DFT results

| compound | theory | remark | result |
|---|---|---|---|
| Mo_1 on W(110) | RPBE | the same calculation in r2SCAN+rVV10 missed its lab check on barriers | Ed (hopping, easiest direction) 0.777 eV |
| a single W adatom on Ru(0001) with Sn in a quarter of its top layer | RPBE | not checked against measurements; the added element's arrangement is assumed | Ed (hopping, easiest direction) 1.810 eV; activation energy for adatom exchange with a surface atom 1.823 eV |
| single Ru adatom on Mo(110) with Pt in a quarter of its top layer | r2SCAN+rVV10 | not checked against measurements; the added element's arrangement is assumed | Ed (hopping, easiest direction) 0.988 eV; activation energy for adatom exchange with a surface atom 0.970 eV |
| single Ru adatom on Cu(111) with Zr in a quarter of its top layer | r2SCAN+rVV10 | not checked against measurements; the adatom is metastable, as it's lower once it enters or rearranges the surface; the added element's arrangement is assumed | Ed (hopping, easiest direction) 0.348 eV; activation energy for adatom exchange with a surface atom 0.737 eV |
| a single Mo adatom on Ir(111) under 3% of biaxial compression | RPBE | not checked against measurements | Ed (hopping, easiest direction) 0.457 eV |
| isolated Co adatom on a pseudomorphic W monolayer on Ta(110) | RPBE | not checked against measurements; the added element's arrangement is assumed | Ed (hopping, easiest direction) 0.547 eV |
| Cl_1 on Ni(111) | RPBE | the same calculation in r2SCAN+rVV10 missed its lab check on barriers | Ed (hopping, easiest direction) 0.129 eV |
| single Rh adatom on clean TiN(100) | rev-vdW-DF2 | the same calculation in r2SCAN+rVV10 missed its lab check on barriers; the program warned about an electronic state | Ed (hopping, easiest direction) 0.418 eV |